Computed values

r²SCAN with HSE06 band edges predicts that P vacancy in MgCdSi2P4 (space group I-4) has a ZPL (e⁻ capture at q = +1) of 1.09 eV, a reorganisation energy λ for electron capture by a centre of charge +1 of 0.31 eV, an average phonon energy for electron capture in charge state +1 of 31 meV, a lower bound on the Huang–Rhys factor S for electron capture in charge state +1 of 10.0, a classical barrier for nonradiative electron capture in the +1 charge state of 0.48 eV and a peak emission energy E_em for electron capture at charge +1 (if radiative) of 0.78 eV.
r²SCAN+rVV10 predicts that the niobium vanadium sulfide Nb2VS6 (space group C2/m, #12) has an out-of-plane distance between a layer's outermost nuclei of 3.04 Å, a relaxation strain of the exfoliated layer of 0.0 %, a bulk layer spacing d of 6.01 Å and a min. interlayer contact length of 3.61 Å.
r2SCAN meta-GGA predicts that a dilute V solute on Ta's site in TaN (space group P-62m) has a dissolution enthalpy under solute-saturated conditions of 0.42 eV and a volume change of -3.1 Å³ per solute atom.
r²SCAN+rVV10 predicts that the (101) surface of aluminum bismuth antimonide Al2BiSb (space group I-42d, #122) (terminated by half a plane of Al, with Bi beneath) has a position of filled surface states above the valence band edge of 0.55 eV, a surface LUMO depth below the bulk conduction band minimum of 0.32 eV and an azimuthally averaged tensile surface stress of 0.6 N/m.
r²SCAN+U predicts that the (001) surface of BaTm2CoO5 (space group Pnma) (ending in Co over 2 O, from the bulk band edges) (remark: 4f levels left out) has an EA of 1.51 eV.
r²SCAN+rVV10 predicts that the (011) surface of Sb2Te2S (space group Pnma) (ending in Te over Sb, from the bulk band edges) has an ionisation energy of 4.99 eV.
r²SCAN+rVV10 with HSE06 band edges predicts that an antimony monovacancy (V_Sb) in ordered In0.5Al0.5Sb (space group R3m, #160) (Wyckoff site 3a, x = 0, y = 0, z = 0.62) (remark: further charges may be stable) has a number of unpaired electrons in the +1 charge state of 0.00, a number of unpaired electrons in the 0 charge state of 1, a number of unpaired electrons in the -1 charge state of 0.00, a number of unpaired electrons in the -2 charge state of 1 and a number of unpaired electrons in the -3 charge state of 0.00.
r²SCAN with HSE06 band edges predicts that magnesium replacing aluminum (Mg_Al) in Al7BN8 (space group Cm, #8) (Wyckoff site 4b, x = 0.34, y = 0.24, z = 0.17) (remark: further charges may be stable) has a number of unpaired electrons in the +2 charge state of 1 and a number of unpaired electrons in the -1 charge state of 0.00.
r²SCAN with HSE06 band edges predicts that Mg2GeSiN4 (space group Pmn2_1, #31) has a p-type doping limit above the VBM of 0.95 eV and an n-type pinning energy below the conduction band minimum of 1.05 eV.
r2SCAN meta-GGA gives the (100) surface of Ba2IrPtIn4 intermetallic (space group Amm2, #38) (terminated by half a plane of In, with In and BaIr beneath) a workfunction of 4.15 eV.
r²SCAN with HSE06 band edges gives chlorine replacing sulfur (Cl_S) in Sc2SeS2 (space group Immm, #71) (at the defect's most favorable μ limit) an E_form (E_F at midgap) of -0.23 eV.
r²SCAN with HSE06 band edges gives a silicon self-interstitial (Si_i) in orthorhombic calcium silicon nitride an E(2+/4+) - E_VBM of 1.80 eV, an E_CBM - E(2+/4+) of 2.94 eV, an E(0/2+) - E_VBM of 2.46 eV, an E_CBM - E(0/2+) of 2.29 eV, an acceptor ionization energy (-/0) of 2.62 eV and an E_CBM - E(-/0) of 2.12 eV.
r2SCAN meta-GGA predicts that the (100) surface of spinel manganese thiochromite (space group Fd-3m, #227) (terminated by half a plane of Mn, with 2 S beneath, from the bulk band edges) has an EA of 4.94 eV.
r²SCAN with HSE06 band edges gives an oxygen monovacancy (V_O) in triclinic W2La2O9 (2i site at (0.18, 0.53, 0.9), under the growth conditions most favorable for the defect) (remark: further charges may be stable) an E_f(q = +2, E_F = E_VBM) of -5.48 eV, an E_f(q = +1, E_F = E_VBM) of -2.02 eV and an E_f(q = 0, E_F = E_VBM) of 2.41 eV.
r2SCAN meta-GGA predicts that the (110) surface of titanium aluminum carbide Ti3AlC4 (space group Pm-3m, #221) (terminated by half a plane of Ti2C2, with TiAlC2 beneath) has a surface energy per unit area of 2.37 J/m2.
r²SCAN+U gives the (001) surface of cesium cobalt oxide Cs2CoO3 (space group Cmce, #64) (CsO-terminated, with CsO and Co beneath) a local moment on the oxygen atoms nearest the surface of 0.51 μB and a local moment on the cobalt atoms nearest the surface of 2.83 μB.